Simulation summary

| compound | case | method | remark | kinetic energy of the reflected argon atom [eV] | ratio of outgoing to incoming kinetic energy for scattered argon [%] | angle between the outgoing direction of the reflected Ar and the surface normal [°] | angular deflection of the scattered argon from its initial direction [°] |
|---|---|---|---|---|---|---|---|
| β-Si3N4 (0001) surface with NH2 and NH coverages of 6.0 and 6.0 nm⁻², loaded with 2.7 nm⁻² HCl | one impact of a neutral 25 eV Ar atom, incident along the normal, on a line that passes 1.67 Å from Cl 1.9 Å above the top and 1.51 Å from H 0.5 Å above the top, slab at 0 K | r2SCAN molecular dynamics | not checked against measurements; one trajectory, not a mean | 5.70 | 22.8 | 25 | 155 |